DFT results

When the tungsten–vacancy complex (W_{Hf}–V_{O}) in monoclinic HfO2 (charge -2, spin 1, on the O site with 3 Hf at a mean 2.08 Å, about C1 symmetry, nucleus: Hf with 6 O at 2.06 to 2.38 Å and 1 W at 2.75 Å, 2.75 Å from the atom with the most spin) is calculated with DD-PBE0 on HSE06 geometries (remark: the ground state is unsure), the net spin on the atom (in its Voronoi cell) is 0.024 electrons. We ran r2SCAN on HSE06 geometries on Ga on Si's site next to interstitial Cr in diamond cubic Si (space group Fd-3m) (charge +1, spin 2, about Cs symmetry, nucleus: Si with 4 Si at 2.33 to 2.36 Å, 4.88 Å from the atom with the most spin) and found that its net spin on the atom (in its Voronoi cell) is 0.021 electrons. We ran r2SCAN on HSE06 geometries on ruthenium replacing silicon (Ru_{Si}) in 3C-SiC (3C polytype, charge +1, spin 1/2, about D2d symmetry, nucleus: Si with 4 C at 1.88 to 1.92 Å, 3.11 Å from the atom with the most spin, mean of 4 alike) and found that its net spin on the atom (in its Voronoi cell) is 0.022 electrons.